Calculated properties

crystal	functional	remark	result
interface of Ag0.5K0.5NbO3 with KTaO3 grown on KTaO3(001)	a dielectric-dependent hybrid + spin-orbit coupling	this method failed a lab check: barrier for electrons	conduction band step from Ag0.5K0.5NbO3 to KTaO3 0.600 eV
interface of GaSb0.4375As0.5625 with Al0.6875In0.3125As grown on AlAs0.75Sb0.25(001)	HSE06 + spin-orbit coupling	-	conduction band step from GaSb0.4375As0.5625 to Al0.6875In0.3125As 0.307 eV; valence band step from Al0.6875In0.3125As to GaSb0.4375As0.5625 0.784 eV; calculated band gap of GaSb0.4375As0.5625 0.796 eV; calculated band gap of Al0.6875In0.3125As 1.89 eV
interface of Ga0.5625In0.4375As with AlP grown on GaAs(001)	HSE06 + spin-orbit coupling	-	conduction band step from Ga0.5625In0.4375As to AlP 0.0342 eV; valence band step from AlP to Ga0.5625In0.4375As 1.09 eV; calculated band gap of Ga0.5625In0.4375As 0.760 eV; calculated band gap of AlP 1.89 eV
CaZr0.5Sn0.5O3/CaZrO3 on SrTiO3(001)	a dielectric-dependent hybrid + spin-orbit coupling	this method failed a lab check: barrier for electrons	conduction band step from CaZr0.5Sn0.5O3 to CaZrO3 -0.380 eV
interface of Zn0.5625Hg0.4375Te with Cd0.875Mg0.125Se0.375Te0.625 grown on CdTe(110)	HSE06 + spin-orbit coupling	-	conduction band step from Zn0.5625Hg0.4375Te to Cd0.875Mg0.125Se0.375Te0.625 0.182 eV; valence band step from Cd0.875Mg0.125Se0.375Te0.625 to Zn0.5625Hg0.4375Te 0.438 eV; calculated band gap of Zn0.5625Hg0.4375Te 0.485 eV; calculated band gap of Cd0.875Mg0.125Se0.375Te0.625 1.11 eV
interface of Pb0.5Sr0.5TiO3 with CaSnO3 grown on SrTiO3(001)	a dielectric-dependent hybrid + spin-orbit coupling	this method failed a lab check: barrier for electrons	conduction band step from Pb0.5Sr0.5TiO3 to CaSnO3 0.788 eV
interface of GaSb0.5As0.5 with AlAs grown on In0.49Ga0.51As(110)	HSE06 + spin-orbit coupling	-	conduction band step from GaSb0.5As0.5 to AlAs 0.214 eV; valence band step from AlAs to GaSb0.5As0.5 0.852 eV; calculated band gap of GaSb0.5As0.5 0.760 eV; calculated band gap of AlAs 1.83 eV
interface of Ga0.6875In0.3125P with ZnTe0.125Se0.875 grown on Ge(110)	HSE06 + spin-orbit coupling	this method failed a lab check: barrier for electrons	conduction band step from Ga0.6875In0.3125P to ZnTe0.125Se0.875 -0.0670 eV
interface of In0.5Al0.125Ga0.375As with Al0.0625Ga0.9375As0.75Sb0.25 grown on In0.375Al0.625As(001)	HSE06 + spin-orbit coupling	-	conduction band step from In0.5Al0.125Ga0.375As to Al0.0625Ga0.9375As0.75Sb0.25 0.231 eV; valence band step from Al0.0625Ga0.9375As0.75Sb0.25 to In0.5Al0.125Ga0.375As -0.274 eV; calculated band gap of In0.5Al0.125Ga0.375As 0.874 eV; calculated band gap of Al0.0625Ga0.9375As0.75Sb0.25 0.830 eV
interface of Ga0.375In0.625As with In0.0625Al0.5625Ga0.375As grown on In0.375Al0.625As(001)	HSE06 + spin-orbit coupling	-	conduction band step from Ga0.375In0.625As to In0.0625Al0.5625Ga0.375As 0.815 eV; valence band step from In0.0625Al0.5625Ga0.375As to Ga0.375In0.625As 0.282 eV; calculated band gap of Ga0.375In0.625As 0.557 eV; calculated band gap of In0.0625Al0.5625Ga0.375As 1.65 eV
interface of GaP0.5As0.5 with Zn0.75Mg0.25S0.25Se0.75 grown on GaP0.5As0.5(110)	HSE06 + spin-orbit coupling	this method failed a lab check: barrier for electrons	conduction band step from GaP0.5As0.5 to Zn0.75Mg0.25S0.25Se0.75 -0.267 eV
interface of Ge with Ge0.96875Si0.03125 grown on Ge(001)	HSE06 + spin-orbit coupling	-	conduction band step from Ge to Ge0.96875Si0.03125 -0.00290 eV; valence band step from Ge0.96875Si0.03125 to Ge 0.0199 eV; calculated band gap of Ge 0.716 eV; calculated band gap of Ge0.96875Si0.03125 0.733 eV
In0.0625Al0.9375As/GaAs0.0625Sb0.9375 on InP(001)	HSE06 + spin-orbit coupling	-	conduction band step from In0.0625Al0.9375As to GaAs0.0625Sb0.9375 0.226 eV; valence band step from GaAs0.0625Sb0.9375 to In0.0625Al0.9375As -1.20 eV; calculated band gap of In0.0625Al0.9375As 1.66 eV; calculated band gap of GaAs0.0625Sb0.9375 0.688 eV
Si0.875Ge0.125/Si0.625Ge0.375 on Si0.75Ge0.25(001)	HSE06 + spin-orbit coupling	-	conduction band step from Si0.875Ge0.125 to Si0.625Ge0.375 0.184 eV; valence band step from Si0.625Ge0.375 to Si0.875Ge0.125 -0.205 eV; calculated band gap of Si0.875Ge0.125 0.997 eV; calculated band gap of Si0.625Ge0.375 0.976 eV
interface of Ge with Ge0.25Si0.75 grown on Ge0.25Si0.75(001)	HSE06 + spin-orbit coupling	-	conduction band step from Ge to Ge0.25Si0.75 -0.347 eV; valence band step from Ge0.25Si0.75 to Ge 0.784 eV; calculated band gap of Ge 0.583 eV; calculated band gap of Ge0.25Si0.75 1.02 eV
interface of Ga0.75Al0.25N with Ga0.8125In0.1875N grown on Ga0.75Al0.25N(10−10)	HSE06 + spin-orbit coupling	-	conduction band step from Ga0.75Al0.25N to Ga0.8125In0.1875N -0.774 eV; calculated band gap of Ga0.75Al0.25N 3.78 eV